First-principles data

W2CoAg [Pmm2, No. 25], at 4 gigapascals / DFT (PBEsol) / theoretical energy band gap 0.00 eV
TiSeS4 [P2/m, No. 10], biaxial ε_∥ = -2.4%, (100) plane / HSE06+D3 / strong-absorption onset (α = 10 μm⁻¹) 1.595 eV / reflectance at 589 nm 52.20 % / 589 nm refractive index 4.150 / extinction coefficient k at 589 nm 2.864 / 193 nm refractive index 1.494 / extinction coefficient k at 193 nm 2.706
ordered Sn0.5Si1.5GeC [P-4m2, No. 115] / r2SCAN meta-GGA / a 3.094 Å / c-axis lattice parameter 13.68 Å / D_calc 4.722 g/cm3 / mean NN distance 2.176 Å
MoH3F3 [R3m], at 4 GPa / DFT-LDA / hole effective mass (harmonic mean over directions) 1.457 m₀
SrNbO3 [P63mc, No. 186], at 15 gigapascals / vdW-DF2 (remark: doubtful: the k-mesh, or the interpolation on it, may be too coarse) / N(E) within ~0.2 eV of E_F 0.092 states/eV per atom
Mn4Co2PdNi [Amm2, No. 38] / PET-OMat-S (machine-learned potential) / lowest q = 0 optical phonon frequency ν_opt (minus sign if imaginary) 127.3 cm^-1
NaTaO3 [Cmmm, No. 65] / N12-SX / theoretical min. direct gap 4.657 eV / hole effective mass (harmonic mean over directions) 2.033 m₀; vs lab value: NaTaO3 (orthorhombic, Pnma): band gap = 4.1 eV (direct)
Nb7Si [I4/mmm], on the lattice of V7Si / LAK / N(E) within ~0.2 eV of E_F 0.762 states/eV per atom
ordered MoS0.5Se0.5Te [R3m, No. 160] / HSE06+D3(BJ) / theoretical min. direct gap 1.324 eV
ordered InAs0.4P0.4Sb0.2 [P1, No. 1], ordered P1 structure with 56% unlike-atom pairs / GFN1-xTB (tight binding) / mean atomic volume 28.4 Å^3/atom
LaY5Sc2O12 [P1, No. 1] / r2SCAN meta-GGA / mean atomic volume 14.5 Å^3/atom
Y4PdAu2Zn [R-3m, No. 166] / HISS+SOC / N(E) within ~0.2 eV of E_F 0.421 states/eV per atom